First-principles data

At the rev-vdW-DF2 level, atomic B on the Al-terminated Al3Ta(110) surface (1.4 B atoms/nm², most stable site) shows a maximum relaxation distance of any host atom of 0.18 angstrom and an elastic strain energy stored in the host lattice of 0.28 eV.
According to scalar-relativistic r2SCAN, a free pair of neutral boron and phosphorus atoms (lowest-energy state found, μ > 0 for P(δ+) polarity) has a dipole moment μ at an interatomic distance of 0.07 Å of 3.17 D, a dipole moment μ at an interatomic distance of 0.1 Å of 4.38 D, a dipole moment μ at an interatomic distance of 0.125 Å of 4.44 D, a dipole moment μ at an interatomic distance of 0.15 Å of 1.95 D, a dipole moment μ at an interatomic distance of 0.2 Å of -1.97 D and a dipole moment μ at an interatomic distance of 0.25 Å of -1.74 D.
At the r2SCAN with spin–orbit coupling + Boltzmann transport with a constant mean free path level, AsCuPtS<sub>2</sub> (Cmc2<sub>1</sub>) (crystal structure from r2SCAN, cell edges a, c, b in order of increasing length) (remark: the same calculation in r2SCAN missed its lab check; its Fermi surface is small, so slight doping could change this greatly; it has a gap, or nearly one, in some functional, so may be no metal) shows an effective carrier density derived from the magnitude of the averaged Hall coefficient at 295 K of 0.0258 ×10²² cm⁻³ and a Hall mobility μ<sub>H</sub> at 295 K per nanometer of mean free path of 4.95 cm2/V·s.
At the ωB97X-D3(BJ) level, gaseous SiCl3(OAc)⁻ (doublet, anion of: (acetato)trichlorosilane) shows a min ∠Cl-Si-O of 91 °, a max. bond angle Cl-Si-O of 167 ° and a bond angle ∠(O–Si–O) of 76 °.
At the r²SCAN level, an O atom (bonded to 1 In, 1 Ga and 1 Zn; 2.52 Å from the defect) at interstitial H (charge -1; as H on metal; nearest metals Ga at 1.6 Å, Ga at 1.8 Å, Ga at 2.6 Å, Zn at 2.7 Å and Zn at 3.4 Å) in low-density amorphous structure of InGaZnO<sub>4</sub> at 5.24 grams per cubic centimetre (remark: such values missed their lab check; a learned potential made the glass; usually not the lowest form at this charge) shows a ¹⁷O C_Q of 4.49 MHz and a η (EFG) of 0.20.
At the PBEsol level, TiO<sub>2</sub> in the rutile structure with Y on 2 of the Ti sites and Li on 2 of the interstitial sites in 8 formula units (lowest arrangement found, stress-free, space group Ima2, the ideal rutile cell's axes a ≤ b) (remark: not checked against measurements) shows a lattice constant a of 4.847 angstrom, a b-axis lattice constant of 4.847 angstrom, a c lattice parameter of 3.103 angstrom, a volume per formula unit of 36.28 Å^3 and a largest cell-angle deviation Δθ<sub>max</sub> from 90° of 5.6 °.
At the HISS level, Sb at the N position in wurtzite gallium mononitride (P6<sub>3</sub>mc) (spin magnetic moments of 1 and 0 μB in charge states +1 and 0, respectively) (remark: such values missed their lab check) shows a spectral width of the emission at T = 0 K (e⁻ capture, initial q = +1) of 0.42 eV and a free-to-bound emission linewidth at 0 K (hole capture in charge state 0) of 0.39 eV.
At the r²SCAN level, phosphorus at the coincidence-lattice interface of molybdenum (110) with the titanium-terminated (111) face of TiN (most stable site, solute coverage 1 atom per 0.98 nm², 14:13 coincidence cell, 0.8° rotation, TiN strained 0.2% and -2.7%) (remark: an idealized interface, with no sites tried inside the TiN) shows a solute-to-nearest-Mo distance for the P solute of 2.60 angstrom, a solute-to-nearest-Ti distance for the P solute of 2.68 angstrom, a solute-to-nearest-N distance for the P solute of 3.55 angstrom, a Bader partial charge of the P impurity atom of -1.22 e and a V<sub>Vor</sub>(P solute) of 15.7 Å^3.
At the r²SCAN level, a Mn interstitial in m-zirconium(IV) oxide (remark: a lower state may be missing) shows a N<sub>unpaired</sub> (q = +4) of 3, a N<sub>unpaired</sub> (q = +3) of 4, a N<sub>unpaired</sub> (q = +2) of 3, a N<sub>unpaired</sub> (q = -1) of 2, a N<sub>unpaired</sub> (q = -2) of 1 and a m<sub>loc</sub>(Mn), q = +4, PAW-sphere projection of 2.66 Bohr magnetons.
At the HSE06 level, oxygen interstitial (O_i) in amorphous Ga-Zn oxide with Ga:Zn = 1:2 (peroxo site, q = 0 geometry: d(O–Ga) = 1.90 Å, d(O–Zn) = 2.08 Å, d(O′–Zn) = 1.92 and 1.98 Å) (remark: a learned potential made the glass; not checked against measurements, and a related check on crystals missed; the RPA puts such levels lower in energy; one site in one model) shows a transition level ε(0/−2) measured down from the CBM of 1.05 eV.
According to PBEsol on r2SCAN+rVV10 geometries, a free-standing (110) film of 10 cation layers cut from zinc blende (F-43m) AlN (2×2 slab with H<sub>2</sub>O adsorbed on both sides, 3 per 54 Å² on each, indexed to a 4.4 × 4.4 × 4.4 Å cell) (remark: not checked against measurements) has a formation energy from bulk wurtzite (P63mc) and free H<sub>2</sub>O molecules at 0 K of -23.8 meV per cation and an energy of the crystal that it was cut from relative to the bulk wurtzite (P63mc) phase of 44.7 meV per cation.
At the LDA level, rutile TiO2 with 1 B for Ti and 1 Ta for Ti in 8 formula units (lowest arrangement found, stress-free, space group P1, the ideal rutile cell's axes a ≤ b) (remark: not checked against measurements; undoped rutile TiO2 comes out much too soft; includes local shifts around the defects) shows a mean Ti polar displacement ⟨u<sub>a</sub>⟩ of 0.019 angstrom, a polar displacement parallel to b averaged over titanium sites of 0.026 angstrom and a mean Ti polar displacement along the c axis of 0.049 angstrom.
At the ωB97M(2)//PBE0-D3(BJ) level, the gas-phase reaction LaCp2(nPr) → LaCp2 + nPr (remark: not checked against measurements) shows an enthalpy of bond dissociation at 298 K of 261.8 kJ/mol.
According to r²SCAN, In-doped wurtzite Al<sub>0.83</sub>Sc<sub>0.17</sub>N with In on 12.5% of cation sites (unstressed, disorder represented by a single Al<sub>34</sub>Sc<sub>8</sub>In<sub>6</sub>N<sub>48</sub> quasirandom cell) (remark: the same calculation in r2SCAN+rVV10 missed its lab check) has a thickness-mode electromechanical coupling coefficient kt² of 9.6 %.
According to r²SCAN, Hf<sub>0.5</sub>Zr<sub>0.5</sub>O<sub>2</sub> in the polar orthorhombic Pca2_1 structure with La replacing 6.25% and Ge replacing 3.12% of the cations, charge-balanced by vacancies on 1.56% of the O sites (stress-free cell, one SQS of composition Zr<sub>15</sub>Hf<sub>14</sub>La<sub>2</sub>GeO<sub>63</sub>, uniform +P to -P reversal, polar ↔ spacer layers) (remark: the same calculation in r2SCAN+rVV10 missed its lab check; includes an atom's hop to another site; real films switch at far lower fields) has an E<sub>c</sub> (intrinsic, max. path slope, forward) of 19.4 MV/cm and a homogeneous-switching coercive field from the path's steepest slope, backward of 10.8 MV/cm.
According to ωB97M-V//ωB97X-D3(BJ), the gas-phase dissociation InMe3(CO)⁻ → InMe2(CO) + CH3⁻ (remark: not checked against measurements) has a dissociation energy D_0 of 3.12 eV.